First-principles data

crystal, system, functional, remark, Zn-C separation at the saddle point for the dissociating bond [Å], "rigid-slab imaginary frequency at the first-order saddle point, given as a positive number [cm⁻¹]", net QTAIM charge on the adsorbate in the transition state [e]
Zn(C2H5)2* → Zn(C2H5)* + C2H5* on Ir(111) precovered with 11.6 F atoms/nm², cell cross-section 1.03 nm^2, rev-vdW-DF2, a reactant or product has no intact minimum; further bonds break past the saddle, 2.51, 51, 1.39